Simulation summary

hexagonal Cd3S2Se [P63mc, no. 186] by Stillinger-Weber (force field) -> cell volume per atom 25.8 Å³/atom
tetragonal FeAg8 [I4/mmm, no. 139] by PET-OMat-S (machine-learned potential) -> cell volume per atom 17.3 Å³/atom
tetragonal Cs2AuH5 [I4mm, no. 107], (001)-plane biaxial strain: -1% by r2SCAN -> cell volume per atom 22.9 Å³/atom
tetragonal ordered Sr0.5Ca0.5F2 [P4/mmm, no. 123], (001)-plane biaxial strain: -3% by r2SCAN -> cell volume per atom 14.2 Å³/atom